GGA-PBEsol run on InAu2Ti [P4/mmm] (remark: without LO-TO splitting) finished: maximum zone-center phonon frequency (no LO-TO splitting) = 224 1/cm
PET-OMat-S (machine-learned potential) run on Cd5SSe3Te [R3m] (remark: without LO-TO splitting) finished: maximum zone-center phonon frequency (no LO-TO splitting) = 198 1/cm
GGA-PBEsol run on Y5P [R-3m] (remark: without LO-TO splitting) finished: maximum zone-center phonon frequency (no LO-TO splitting) = 326 1/cm
PET-OMat-S (machine-learned potential) run on Pd3Fe7 [C2/m] (remark: without LO-TO splitting) finished: maximum zone-center phonon frequency (no LO-TO splitting) = 262 1/cm
GGA-PBEsol run on Ni6NbTi5 [Immm] (remark: without LO-TO splitting) finished: maximum zone-center phonon frequency (no LO-TO splitting) = 306 1/cm
HSE run on MgCa2GeN [P4/mmm] (remark: without LO-TO splitting) finished: maximum zone-center phonon frequency (no LO-TO splitting) = 647 1/cm
r²SCAN run on Lu2CN2O2 [P-3m1] (remark: without LO-TO splitting) finished: maximum zone-center phonon frequency (no LO-TO splitting) = 2171 1/cm
PET-OMat-S (machine-learned potential) run on ordered Ge0.2Si0.8C [Cm] (remark: without LO-TO splitting) finished: maximum zone-center phonon frequency (no LO-TO splitting) = 843 1/cm
SevenNet-l3i5 (machine-learned potential) run on Ni2IrTa [P4/mmm] (remark: without LO-TO splitting) finished: maximum zone-center phonon frequency (no LO-TO splitting) = 230 1/cm
SevenNet-0 (machine-learned potential) run on Al2Cu4Ni [R-3m] (remark: without LO-TO splitting) finished: maximum zone-center phonon frequency (no LO-TO splitting) = 360 1/cm
PET-OMat-S (machine-learned potential) run on Al3Cu2CoNbScLi [Pm] (remark: without LO-TO splitting) finished: maximum zone-center phonon frequency (no LO-TO splitting) = 364 1/cm
r²SCAN run on Rh3Pu [Pm-3m], biaxial ε_∥ = +1.2%, (111) plane (remark: without LO-TO splitting) finished: maximum zone-center phonon frequency (no LO-TO splitting) = 179 1/cm